{"compound": "the reaction SiHN(CH3)2* → N(CH3)2* + SiH* on Mo(321)", "method": "harmonic transition-state theory on rev-vdW-DF2", "remark": "this method missed its lab check on barriers; further bonds break past the saddle", "decadic logarithm of the forward rate coefficient in s⁻¹ at 200 °C": 10.5, "decadic logarithm of the forward rate coefficient in s⁻¹ at 300 °C": 11.0, "decadic logarithm of the forward rate coefficient in s⁻¹ at 400 °C": 11.3, "base-10 logarithm of the per-site reverse rate constant in s⁻¹ at 300 °C and unit coverages": 3.6}
{"compound": "the reaction Ru(C6H6)(chd)* → Ru(C6H6)* + chd* on Ru(0001) precovered with 1.3 chd per nm²", "system": "1.59 nm² cell, chd: 1,3-cyclohexadiene", "method": "harmonic transition-state theory on r²SCAN+rVV10//rev-vdW-DF2", "remark": "the same calculation in rev-vdW-DF2 missed its lab check on clean surfaces' barriers; the search may have missed a lower arrangement of the layer; only an estimate, as no saddle converged; may be too fast, as any rise to the separated fragments isn't counted", "decadic logarithm of the forward rate coefficient in s⁻¹ at 200 °C": -24.6, "decadic logarithm of the forward rate coefficient in s⁻¹ at 300 °C": -17.8, "decadic logarithm of the forward rate coefficient in s⁻¹ at 400 °C": -13.0, "log10(reaction probability per collision from the gas) at 300 °C, site blocking by the layer ignored": -22.1}